Calculated properties

Within RPBE, Ag2Al3 in C2/m, No. 12 is found to have an electronic density of states near the Fermi level (within about 0.2 eV) of 0.298 states/eV per atom.
Within GGA-PBEsol, ThFe2CSi(100) in Cmcm, No. 63 (thickness t = 3.9 Å) is found to have an electronic density of states near the Fermi level (within about 0.2 eV) of 0.844 states/eV per atom.
Within DFT-LDA, TiGaSb in Fdd2, No. 43 is found to have an electronic density of states near the Fermi level (within about 0.2 eV) of 0.407 states/eV per atom.
RuPt(11-20) in P-6m2, No. 187 (thickness t = 6.8 Å) was studied in r²SCAN, where its electronic density of states near the Fermi level (within about 0.2 eV) equals 1.427 states/eV per atom.
Within GGA-PBE, PtAgCu3(11-20) in R3m, No. 160 (thickness t = 5.5 Å) is found to have an electronic density of states near the Fermi level (within about 0.2 eV) of 0.437 states/eV per atom.
The (100) surface of HfWO4 in I-4m2 (8.1 Å film) was studied in GGA-PBE, where its electronic density of states near the Fermi level (within about 0.2 eV) equals 0.481 states/eV per atom.
Within rev-vdW-DF2, a thin (110)-oriented layer of LiAg2Cd (~9 Å thick) is found to have an electronic density of states near the Fermi level (within about 0.2 eV) of 0.386 states/eV per atom.
Within AM05, ordered Ta0.5Nb0.5(010) in Cmme, No. 67 (thickness t = 7.0 Å) is found to have an electronic density of states near the Fermi level (within about 0.2 eV) of 1.381 states/eV per atom.
Within GGA-PBEsol, CsCl-type ruthenium monoaluminide(110) (thickness t = 6.4 Å) is found to have an electronic density of states near the Fermi level (within about 0.2 eV) of 1.002 states/eV per atom.
CaPd2As2 in I4/mmm, No. 139 was studied in WC, where its electronic density of states near the Fermi level (within about 0.2 eV) equals 0.381 states/eV per atom.
The (010) surface of W6C5 in C2/m (9.1 Å film) was studied in GGA-PBE, where its electronic density of states near the Fermi level (within about 0.2 eV) equals 0.473 states/eV per atom.
The (100) surface of orthorhombic Cu2GeSe3 in Imm2 (6.0 Å film) was studied in GGA-PBEsol, where its electronic density of states near the Fermi level (within about 0.2 eV) equals 0.413 states/eV per atom.
LaPd2Sb2(100) in P4/nmm, No. 129 (thickness t = 4.6 Å) was studied in rev-vdW-DF2, where its electronic density of states near the Fermi level (within about 0.2 eV) equals 0.581 states/eV per atom.
Ti4VN5(001) in Immm, No. 71 (thickness t = 22.2 Å) was studied in DFT-LDA, where its electronic density of states near the Fermi level (within about 0.2 eV) equals 0.507 states/eV per atom.
VMnP in P4/nmm, No. 129 was studied in GGA-PBE, where its electronic density of states near the Fermi level (within about 0.2 eV) equals 0.768 states/eV per atom, its spin polarisation in the vicinity of the Fermi level equals -28.43 % and its largest atomic spin magnetic moment equals 1.540 μB.
The (10-10) surface of InSn in P63/mmc (15.9 Å film) was studied in GGA-PBE, where its electronic density of states near the Fermi level (within about 0.2 eV) equals 0.574 states/eV per atom.